PBEsol predicts that intermetallic SrAg3 [P6_3/mmc] has a volume per atom of 23.6 Å3/atom.

HSE12s predicts that Cu5Fe [Cmmm] has a volume per atom of 12.7 Å3/atom.

HSE06 gives SiSn [F-43m] a volume per atom of 27.1 Å3/atom.

r²SCAN+rVV10 predicts that Ta4MoTe10 [R3m] has a volume per atom of 26.9 Å3/atom.